DFT results

single gas-phase pair of neutral Ru and Ba atoms, lowest electronic state found, head-on collision, vs. center-of-mass energy by scalar-relativistic ωB97M-V (remark: not checked against measurements) => minimum approach distance at an energy of 1000 eV 0.718 angstrom, minimum approach distance at an energy of 3000 eV 0.519 angstrom
Si2Ta (P6222, No. 180), substitutional W impurity at the Si site (WSi) by RPBE on r²SCAN geometries (remark: not checked against measurements) => W impurity formation energy, referenced to bulk W and bulk Si 2.44 eV
gas-phase reaction POCl3 + NH3 → POCl2(NH2) + HCl by PBE0-D3(BJ) (remark: not checked against measurements) => ΔH(298 K) of reaction -23.4 kJ mol⁻¹, ΔrS(298 K, 1 bar) 11 J/(mol K)
AlNi (Pm-3m, No. 221), anti-site disordering, chemical long-range order 0.91 on a scale from 0 for random to 1 for ordered by LDA on PBEsol geometries => density of states at the Fermi level 0.40 states/(eV atom), excess energy per atom over the defect-free crystal 0.065 eV atom⁻¹
amorphous indium gallium zinc oxide with an atomic ratio of In:Ga:Zn = 1:1:2, H atom (of a hydroxyl; nearest O at 0.966 and 2.61 Å; its O has Ga at 1.88 Å (which has 4 O), In at 2.15 Å (4 O)) at interstitial H (charge -1; as a hydroxyl; nearest metals Ga at 2.4 Å, In at 2.6 Å, Zn at 2.9 Å, Ga at 3.1 Å and Ga at 3.3 Å) by HSE06 on r²SCAN geometries (remark: such values missed their lab check, which had only other elements; a learned potential made the glass; metals trap two of the electrons, and in HSE06 such forms are almost never as stable as charge +1; includes a lasting rearrangement of the glass) => ²H quadrupole coupling constant C_Q 0.301 MHz, EFG asymmetry parameter η 0.07
polar o-phase (Pca21) Hf0.5Zr0.5O2 (011) film with 6 layers of metal ions and vacuum on both sides, polarization along the c axis, alternating Hf/Zr layers, per 37 Å² surface cell: 3 adsorbed H2O per side, 1 H⁺ moved from the positive to the negative side by r²SCAN+rVV10 (remark: not checked against measurements) => mean d(M–O_3c) at the P⁺ surface 2.11 angstrom, average q_Bader of O bound to 3 cations (P+ face) -1.31 e, average bond length of OH coordinated to 1 cation on the positively polarized surface 2.06 angstrom, average Bader charge qB of OH attached to 1 cation on the positively polarised face -0.68 e, average M–(μ_2-OH) bond length at the P+ surface 2.15 angstrom, Bader charge averaged over OH species bonded to 2 cations at the surface with positive bound charge -0.69 e
densified vitreous SiO2, one CO2 molecule, static geometry at the minimum-energy site of one simulation cell, centre 2.53 Å from the closest atom of the guest-free glass, closest contact C···O = 2.66 Å by r²SCAN+rVV10 (remark: the glass is a bond-switching model) => maximum guest harmonic frequency in the frozen-host approximation 2420 1/cm, 2nd highest guest harmonic frequency in the frozen-host approximation 1360 1/cm, guest harm. vib. freq. (3rd highest, glass fixed) 630 1/cm, 4th highest harmonic normal-mode frequency of the gas species with the glass network fixed 620 1/cm, 5th highest harmonic normal-mode frequency of the gas species with the glass network fixed 190 1/cm, 6th highest harmonic normal-mode frequency of the gas species with the glass network fixed 180 1/cm
reaction BH2(OH2)(g) → BH(OH2)(g) + H(g) by B2GP-PLYP-D3(BJ)//ωB97X-D3(BJ) (remark: not checked against measurements; a structure keeps a stray imaginary mode; the neutral has a lower form) => D_0 3.80 eV
Zn and Mo co-doped wurtzite GaN (12.5% and 4.17% of cation sites, respectively), stress-free, single Ga40Zn6Mo2N48 special quasirandom structure, collective polarization reversal through the hexagonal-BN-like intermediate by DFT-PBEsol (remark: not checked against measurements) => ferroelectric switching barrier 346.1 meV per formula unit, end-point energy difference of the switching path (final minus initial) at fixed dopant arrangement 5.1 meV per formula unit, half the switched polarization along c 131.8 μC/cm²
reaction CO* → C* + O* on Al-terminated θ-CuAl2(001) precovered with 10.9 O per nm², surface cell area 1.46 nm² by rev-vdW-DF2 (remark: this method missed its lab check on clean surfaces' barriers; the surface itself rearranges; the layer rearranges into a higher form than its reference, and a lower one may exist; an adsorbed state may be short-lived; the layer has a lower arrangement that the search missed; the saddle has no imaginary mode on a rigid slab; may include a further rebuilding of the surface; the saddle is mainly another motion than the bond's breaking) => forward barrier Ea,fwd, referenced to the adsorbed reactant 0.52 eV
the gas-phase dissociation IrO2F2 → IrO2F + F by PBE0-D3(BJ)//ωB97X-D3(BJ) (remark: not checked against measurements) => D_0 2.20 eV
gas-phase reaction [VMe4]2 → 2 VMe4 by ωB97M(2)//PBE0-D3(BJ) (remark: not checked against measurements; a ground state's spin is unsure; the dimer is a loose pair) => dissociation enthalpy at 298 K 6.8 kJ mol⁻¹